Computed values

* PbZn5S6 (space group P3m1): r2SCAN meta-GGA formation energy -0.9 eV/atom
* cesium mercury gallium fluoride (CsHgGaF6) (space group P312): PET-MAD-S 1.6 (machine-learned potential) formation energy -2.6 eV/atom
* Cd6HgS3Se4 (space group R3m): DFT (PBEsol) formation energy -0.4 eV/atom
* lanthanum ruthenium zinc carbide (LaRu2Zn2C) (space group P4/mmm): r²SCAN+rVV10 formation energy -0.3 eV/atom
* CdSb4Te7 (space group P-3m1): HSE06 hybrid DFT (remark: doubtful: it includes the strain energy of another functional's geometry) formation energy -0.2 eV/atom
* MoW2SiC4 (space group P3m1), P3m1 order with 10% unlike pairs: PET-MAD-S 1.6 (machine-learned potential) formation energy 0.3 eV/atom
* Pb2Cd2SeTe3 (space group I4/mmm): r2SCAN meta-GGA formation energy -0.5 eV/atom
* CaB2O4 (space group I4/m): HSE06 hybrid DFT formation energy -2.7 eV/atom [lab value: CaB2O4 (orthorhombic): formation enthalpy -2077 kJ/mol (298 K)]